Relaxed structures from a DFT study of interstitial Si near the interface of HfO2/SiO2 on Si(001)

They can include metastable forms and reference structures, such as a clean host or a free molecule. Learned potentials proposed many of the starting structures, and made any amorphous part.

A periodic cell (H8Hf66O260Si245), relaxed in HSE06:
579
Lattice="10.8885 10.8885 0 -10.8885 10.8885 0 1.0762 -0.3654 37.9438" pbc="T T T"
O -2.556 8.11 0.209
O -8.024 13.615 0.155
O 2.865 13.614 0.153
O -2.556 19.001 0.208
Si -1.416 9.266 0.261
Si -6.848 14.739 0.287
Si 4.042 14.738 0.283
Si -1.414 20.154 0.259
Si 1.607 1.728 0.421
Si 2.018 7.057 0.375
Si -6.772 9.389 0.419
Si 4.118 9.391 0.422
Si 1.606 12.616 0.42
Si 2.017 17.942 0.368
Si -3.676 6.972 0.495
Si -3.675 17.862 0.495
Si -1.7 3.573 0.615
Si -3.371 12.685 0.578
Si 7.516 12.683 0.577
Si -1.699 14.463 0.616
Si 0.255 8.152 1.543
Si 0.257 19.038 1.539
Si -8.047 10.943 1.616
Si 2.842 10.944 1.618
Si 3.039 5.463 1.714
Si -5.243 8.195 1.741
Si 5.647 8.196 1.742
Si -2.394 10.905 1.712
Si 8.496 10.905 1.71
Si -5.205 13.672 1.657
Si 5.683 13.672 1.657
Si 3.039 16.351 1.71
Si -2.566 5.386 1.796
Si -2.566 16.276 1.797
Si 0.113 2.765 1.852
Si 0.113 13.653 1.852
Si -1.089 6.796 2.987
Si -9.349 9.536 2.989
Si 1.54 9.537 2.992
Si -3.844 9.573 3.039
Si 7.046 9.574 3.04
Si -6.606 12.269 2.971
Si 4.283 12.27 2.972
Si -1.088 17.686 2.987
Si 1.571 4.162 3.061
Si -6.535 6.803 3.117
Si 4.354 6.804 3.119
Si 1.572 15.05 3.059
Si -1.093 1.294 3.184
Si -3.953 4.111 3.151
Si -1.093 12.182 3.185
Si -3.953 15 3.151
Si -2.528 2.711 4.425
Si 0.225 5.493 4.429
Si -7.965 8.194 4.372
Si -2.471 8.168 4.358
Si 2.924 8.194 4.375
Si -5.246 10.919 4.372
Si 5.643 10.92 4.373
Si -7.948 13.632 4.366
Si -2.528 13.6 4.425
Si 2.941 13.632 4.367
Si 0.226 16.382 4.428
Si -2.47 19.057 4.359
Si -5.234 5.472 4.525
Si -10.618 10.839 4.484
Si 0.27 10.84 4.486
Si -5.233 16.36 4.527
Si -6.591 9.547 5.744
Si 4.298 9.548 5.746
Si -1.144 4.095 5.758
Si 4.263 4.086 5.788
Si -3.819 6.84 5.789
Si 1.58 6.85 5.766
Si -1.14 9.501 5.78
Si -9.27 12.264 5.773
Si -3.896 12.255 5.764
Si 1.619 12.265 5.773
Si 6.994 12.256 5.766
Si -1.143 14.984 5.756
Si 4.264 14.975 5.789
Si -3.818 17.729 5.79
Si 1.58 17.739 5.765
Si -1.139 20.39 5.781
Si 0.226 2.734 7.114
Si -2.483 5.454 7.146
Si 2.922 5.478 7.118
Si -5.215 8.198 7.119
Si 0.219 8.164 7.148
Si 5.675 8.197 7.12
Si -7.923 10.911 7.142
Si -2.513 10.891 7.094
Si 2.965 10.912 7.143
Si 8.376 10.891 7.097
Si -5.239 13.621 7.121
Si 0.226 13.623 7.114
Si 5.651 13.624 7.123
Si -2.482 16.342 7.146
Si 2.923 16.368 7.118
Si 0.22 19.052 7.148
Si -1.159 1.369 8.455
Si -3.876 4.09 8.478
Si 1.573 4.121 8.47
Si -6.58 6.818 8.47
Si -1.132 6.812 8.517
Si 4.307 6.816 8.47
Si -9.303 9.535 8.477
Si 1.584 9.536 8.477
Si -3.85 9.554 8.481
Si 7.041 9.553 8.482
Si -6.562 12.273 8.504
Si -1.161 12.257 8.452
Si 4.327 12.274 8.504
Si -3.875 14.974 8.474
Si 1.573 15.011 8.47
Si -1.131 17.701 8.516
Si -2.525 2.718 9.833
Si 2.965 2.79 9.816
Si 5.661 5.448 9.833
Si -5.226 5.456 9.839
Si -7.921 8.19 9.837
Si 2.965 8.189 9.835
Si -5.181 10.921 9.848
Si 0.181 10.878 9.802
Si 5.708 10.92 9.848
Si 11.072 10.875 9.803
Si -2.527 13.603 9.832
Si 2.968 13.683 9.813
Si 0.224 5.449 9.865
Si -2.51 8.185 9.854
Si 8.379 8.182 9.856
Si 0.224 16.339 9.865
Si 1.574 1.385 11.049
Si 1.574 12.278 11.042
Si -1.188 4.094 11.175
Si 4.331 4.111 11.245
Si -3.886 6.826 11.196
Si 1.6 6.829 11.194
Si 7 6.815 11.189
Si -6.518 9.543 11.175
Si -1.171 9.549 11.234
Si 4.368 9.542 11.173
Si 9.723 9.544 11.236
Si -1.19 14.982 11.171
Si 4.33 15.006 11.246
Si 1.602 17.718 11.194
Si -3.849 12.257 11.264
Si 7.041 12.258 11.26
Si 0.187 2.66 12.409
Si -7.907 10.982 12.376
Si 2.98 10.988 12.37
Si 0.192 13.556 12.402
Si 0.232 8.187 12.545
Si -2.542 16.354 12.549
Si -2.533 5.478 12.55
Si 2.981 5.522 12.578
Si -5.188 8.193 12.609
Si 5.691 8.175 12.598
Si -5.199 13.628 12.636
Si 5.695 13.635 12.629
Si 2.984 16.419 12.584
Si 0.235 19.07 12.551
Si -2.543 10.859 12.668
Si 8.349 10.859 12.661
Si 1.549 4.049 13.676
Si -9.205 9.612 13.715
Si 1.676 9.621 13.706
Si 1.546 14.946 13.679
Si -1.141 6.837 13.903
Si -6.598 12.213 13.902
Si -1.087 12.226 13.887
Si 4.289 12.226 13.892
Si 9.797 12.217 13.901
Si -1.145 17.709 13.896
Si -3.859 4.137 13.997
Si -6.614 6.935 14.026
Si 4.263 6.925 14.025
Si -3.866 15.019 14.007
Si -3.866 9.492 14.125
Si 7.026 9.475 14.093
Si 2.633 2.527 15.044
Si 0.068 5.198 15.025
Si 2.636 13.429 15.045
Si 0.055 16.075 15.038
Si 0.575 0.192 15.13
Si 5.108 10.394 15.137
Si 0.575 11.096 15.121
Si -2.145 2.984 15.156
Si -7.588 8.792 15.188
Si 3.28 8.784 15.176
Si -5.772 10.416 15.201
Si -2.149 13.859 15.159
Si -5.007 5.787 15.29
Si 5.865 5.778 15.299
Si -2.623 7.869 15.446
Si 8.256 7.853 15.426
O 1.572 1.405 15.57
O -1.03 4.104 15.614
O 1.58 12.3 15.566
O -1.036 14.977 15.635
O -3.796 6.781 15.746
O 7.076 6.778 15.737
H 0.855 5.814 16.113
H 0.836 16.703 16.125
O 3.056 3.33 16.39
O 3.045 14.239 16.391
O 0.329 10.286 16.525
O -2.686 13.074 16.488
O 8.2 13.126 16.506
O 0.334 21.147 16.53
O 2.501 8.693 16.649
H -5.495 10.842 16.603
H 5.407 10.799 16.552
O 5.141 5.423 16.713
O -8.365 8.679 16.658
O 5.154 16.31 16.7
O -1.958 8.142 16.932
O -1.964 19.015 16.911
Si 1.312 9.422 17.502
Si 1.31 20.267 17.501
O -4.405 14.427 17.839
Si 2.597 3.405 17.938
Si 2.584 14.325 17.939
O 6.472 14.434 17.892
O -0.76 6.019 17.982
Si -3.017 13.609 17.977
Si 7.918 13.707 17.989
O -0.861 16.83 17.963
O 1.105 4.058 18.071
O 1.066 14.925 18.065
Si -5.553 15.53 18.104
Si 5.329 15.557 18.107
Si -1.072 7.589 18.186
O 0.349 8.353 18.23
Si -1.082 18.422 18.151
O 0.365 19.141 18.17
O -1.637 3.637 18.409
O -1.668 14.389 18.463
O 2.622 1.927 18.562
O 3.852 4.2 18.61
Si -0.338 4.595 18.635
O 2.009 10.333 18.64
O 2.66 12.86 18.586
O 3.83 15.148 18.6
Si -0.399 15.416 18.626
O -8.918 10.278 18.669
Si 5.591 10.596 18.973
O -3.421 12.408 18.955
O 7.675 12.539 19.045
O 5.968 5.521 19.303
O -4.923 5.577 19.285
O 5.319 9.046 19.405
Si -8.856 11.664 19.509
Si 2.074 11.694 19.514
O -1.863 7.795 19.616
O -1.845 18.695 19.579
O 0.509 1.239 19.869
O 0.567 12.163 19.902
O -4.227 10.092 19.967
O -0.162 4.776 20.218
Si -3.361 11.451 20.243
O -0.207 15.652 20.2
Si 7.512 11.54 20.317
O -1.766 11.164 20.439
O 9.08 11.133 20.587
Si -4.505 5.197 20.806
O 2.959 11.498 20.847
Si -4.547 16.04 20.83
O -7.996 11.505 20.858
Si -0.503 1.033 21.086
O -3.065 4.544 21.093
Si -0.506 11.934 21.06
O -3.103 15.413 21.135
Si -1.692 8.007 21.219
Si -1.733 18.902 21.188
Hf 5.84 8.701 21.254
Hf -4.895 8.808 21.289
O -5.655 15.013 21.445
O 5.264 15.071 21.43
O 6.273 6.619 21.545
O -4.515 6.671 21.502
O -0.526 8.957 21.616
O -3.826 12.11 21.632
O 3.232 5.758 21.721
O 7.034 12.247 21.681
O 3.228 16.663 21.666
O -0.585 19.839 21.67
Hf -1.168 4.484 21.828
Hf -1.192 15.373 21.824
O -0.837 2.43 21.917
O -6.74 8.238 21.867
O 7.764 8.577 21.882
O -0.861 13.322 21.895
O -3.04 8.574 22.034
O -1.636 17.48 22.028
O -1.581 6.589 22.059
O 4.108 8.215 22.082
O 1.549 18.619 22.137
O 2.803 3.155 22.193
Si 3.86 4.354 22.228
O 1.516 7.681 22.224
O 2.84 14.051 22.168
Si 3.872 15.275 22.19
O 0.2 0.297 22.347
O 0.131 11.18 22.344
Si 3.007 18.097 22.363
Si 2.958 7.147 22.479
O 5.343 10.302 22.533
O -5.471 10.259 22.576
Hf -7.79 11.932 22.778
Hf 3.132 11.926 22.783
O 0.374 15.718 23.143
Hf 0.688 20.131 23.137
O 0.384 4.823 23.17
Hf 0.667 9.252 23.164
Hf -3.317 6.644 23.323
O -8.293 9.965 23.285
O 2.551 9.979 23.299
Hf -3.346 17.521 23.318
Hf -4.325 11.748 23.52
Hf 6.533 11.742 23.525
O -6.025 12.819 23.567
O 4.859 12.853 23.591
O 1.574 12.722 23.718
O 1.579 1.826 23.773
O -4.426 5.02 23.825
O 3.825 15.51 23.844
O 3.833 4.573 23.883
O -2.042 4.876 23.944
O -2.048 15.769 23.937
O -4.433 15.897 23.85
Hf -0.462 1.552 23.973
O -5.017 7.616 24.046
Hf -0.465 12.446 23.953
O -2.493 12.883 24.006
O 8.399 12.868 24.026
O 3.337 18.117 24.037
O 3.303 7.16 24.133
O 5.86 7.596 24.084
Hf -6.451 9.204 24.129
Hf 4.433 9.196 24.128
Hf 1.821 3.835 24.213
Hf 1.83 14.732 24.167
O 0.55 7.84 24.703
O -0.266 10.624 24.742
O 10.627 10.614 24.741
Hf -0.481 16.931 24.731
O 0.559 18.723 24.663
Hf -0.478 6.041 24.751
O -2.176 7.446 24.789
O -2.189 18.332 24.771
O 6.208 10.14 24.873
O -4.678 10.168 24.896
Hf 5.025 5.913 25.027
Hf -3.397 14.502 25.03
Hf 7.489 14.498 25.009
Hf 5.032 16.815 24.988
O -7.189 11.224 25.08
O 3.706 11.226 25.071
O 0.096 3.073 25.282
O 0.1 13.971 25.255
O 1.351 5.485 25.494
O -4.33 12.579 25.52
O 6.548 12.559 25.524
O 1.359 16.382 25.455
Hf -6.369 13.083 25.704
Hf 4.516 13.09 25.718
O 2.699 3.013 25.928
O 2.694 13.911 25.887
O 5.573 14.902 25.925
Hf 2.14 7.318 26.044
O -7.188 8.779 26.027
O 3.687 8.784 26.032
O -5.312 14.896 25.96
Hf 2.147 18.21 26.009
O -4.206 6.277 26.336
O 6.684 6.271 26.352
O 3.743 6.024 26.548
O -2.29 9.774 26.528
O 8.593 9.769 26.515
O 3.742 16.918 26.506
O -1.13 5.998 26.62
O -1.125 16.891 26.604
Hf 6.812 10.648 26.739
Hf -2.602 7.585 26.79
Hf 8.285 7.585 26.779
Hf -0.372 10.438 26.8
Hf 10.515 10.425 26.795
Hf -4.073 10.652 26.757
O 1.444 0.773 26.87
O -2.92 3.752 26.907
O 1.265 9.13 26.894
Hf -7.878 10.475 26.915
Hf 3.006 10.476 26.919
O 1.446 11.672 26.857
O -2.911 14.649 26.924
O 1.274 20.013 26.874
O -0.969 12.357 27.046
O 9.918 12.34 27.052
Hf 0.927 2.712 27.187
Hf 0.924 13.61 27.156
O -6.205 11.8 27.352
O 4.673 11.792 27.355
O -4.394 8.833 27.567
O 6.487 8.835 27.564
Hf -4.392 4.92 27.896
Hf -4.388 15.811 27.92
O -0.929 7.933 28.032
O -0.92 18.83 28.012
O 1.938 6.912 28.101
O 1.929 17.79 28.065
O -0.523 3.914 28.214
O -3.638 12.038 28.183
O 7.244 12.025 28.175
O -0.511 14.811 28.204
O 2.223 3.798 28.348
O 2.231 14.674 28.32
Hf -2.023 13.392 28.391
Hf 8.854 13.384 28.379
Hf 3.374 5.474 28.524
O -5.993 14.583 28.501
O 4.896 14.569 28.462
Hf 3.367 16.359 28.491
O -2.884 6.175 28.558
O -2.87 17.072 28.557
Hf -0.94 16.755 28.745
Hf -0.952 5.859 28.76
O -5.686 6.401 28.848
O 5.215 6.407 28.87
O -8.123 9.715 28.877
O 2.76 9.729 28.884
O -0.285 10.335 28.878
O 10.612 10.328 28.875
Hf 0.815 8.515 28.988
Hf 0.826 19.403 28.976
Hf -5.305 12.773 29.209
Hf 5.582 12.766 29.203
O 0.915 1.87 29.368
Hf -5.129 8.338 29.395
Hf 5.762 8.348 29.398
O 0.906 12.762 29.367
O -3.598 14.358 29.42
O 7.284 14.352 29.411
O -5.496 10.489 29.652
O 5.394 10.499 29.662
O -7.168 12.398 29.908
O 3.716 12.404 29.904
O 0.157 6.938 30.123
O 0.166 17.832 30.111
Hf 2.348 2.972 30.222
Hf 2.342 13.864 30.205
O -1.634 12.761 30.278
O 9.254 12.756 30.267
O 2.89 5.105 30.405
O -3.52 8.224 30.384
O 7.374 8.234 30.381
O 2.882 15.997 30.376
Hf -7.291 10.369 30.528
Hf 3.598 10.376 30.533
Hf -0.008 11.378 30.591
Hf 10.882 11.375 30.587
O -1.356 4.644 30.772
O -1.352 15.534 30.766
O -6.479 8.488 30.902
O 4.408 8.493 30.904
O 0.889 9.36 30.892
O 0.902 20.25 30.884
O 5.847 13.378 31.247
O -5.042 13.382 31.252
Hf -2.969 14.131 31.409
Hf 7.917 14.128 31.4
O 1.936 0.85 31.613
O 1.932 11.737 31.612
O 1.055 3.684 31.68
O 1.059 14.576 31.674
Si -3.181 8.412 31.95
Si 7.712 8.414 31.947
Si -0.313 4.493 31.985
Si -0.309 15.385 31.978
O 3.502 3.384 32.082
O -3.822 4.92 32.096
Hf 0.265 7.862 32.147
O 3.507 14.28 32.063
O -3.82 15.811 32.1
Hf 0.272 18.754 32.14
O -1.724 7.848 32.205
O -1.717 18.739 32.198
O 2.394 7.212 32.268
O -3.428 9.954 32.337
O 7.464 9.955 32.339
O -1.016 10.989 32.287
O 9.876 10.988 32.283
O 2.4 18.103 32.26
Hf 2.51 5.186 32.477
Si -6.064 13.481 32.522
Si 4.821 13.483 32.514
Hf 2.515 16.078 32.462
O 0.349 5.811 32.627
O -3.078 12.599 32.645
O 7.814 12.599 32.64
O 0.352 16.704 32.616
O -7.685 9.84 32.703
O 3.2 9.841 32.706
O -4.384 7.59 32.765
O 6.51 7.591 32.761
Si -2.482 11.14 32.939
Si 8.41 11.141 32.937
O -6.643 12.002 32.887
O 4.237 12.006 32.88
O 4.732 5.957 32.963
Hf -6.831 7.956 32.963
Hf 4.053 7.956 32.964
Si -8.153 11.361 33
Si 2.729 11.361 33
O 4.731 16.842 32.956
O -1.113 3.59 33.101
Si -4.509 5.941 33.105
Si 6.38 5.945 33.106
O -1.11 14.482 33.096
O 0.293 8.712 33.938
O -5.459 14.188 33.859
O 5.425 14.187 33.853
O 0.297 19.6 33.934
O 1.918 0.78 34.321
O 1.914 11.67 34.321
O 2.44 5.216 34.437
O 2.438 16.104 34.422
O -3.698 5.842 34.516
O -3.699 16.735 34.519
O -2.626 10.959 34.561
O 8.268 10.962 34.559
Si -0.9 3.435 34.757
O 3.417 7.633 34.824
Si -0.9 14.325 34.753
O 3.418 18.518 34.819
O 0.623 2.878 35.103
O 0.622 13.769 35.102
O 3.486 2.523 35.345
O -1.258 4.906 35.309
O -1.627 7.457 35.257
O -2.091 13.392 35.274
O 3.485 13.411 35.343
O 8.797 13.393 35.28
O -1.259 15.795 35.306
O -1.625 18.347 35.255
Si 2.447 6.471 35.449
Si -0.136 8.137 35.371
Si -5.778 13.673 35.386
Si 5.109 13.672 35.381
Si 2.447 17.355 35.441
Si -0.133 19.024 35.367
Si 1.957 1.945 35.458
Si -2.405 6.058 35.486
O -4.686 12.456 35.532
O 6.202 12.455 35.526
Si 1.955 12.835 35.458
Si -2.404 16.948 35.486
Si -3.074 12.132 35.574
Si 7.814 12.131 35.573
O 0.941 6.993 35.741
O 0.942 17.878 35.735
O -0.087 9.22 36.611
O -5.453 14.68 36.627
O 5.436 14.677 36.624
O -0.083 20.106 36.608
O 1.876 1.248 36.917
O 2.874 5.909 36.913
O 1.874 12.138 36.917
O 2.875 16.793 36.905
O -3.029 6.002 36.983
O -3.027 16.891 36.984
O -2.737 11.679 37.076
O 8.147 11.677 37.076
H -0.145 3.633 37.229
H -5.05 9.596 37.152
H 5.839 9.598 37.154
H -0.146 14.522 37.229
O -6.781 7.894 37.892
O 4.108 7.896 37.898
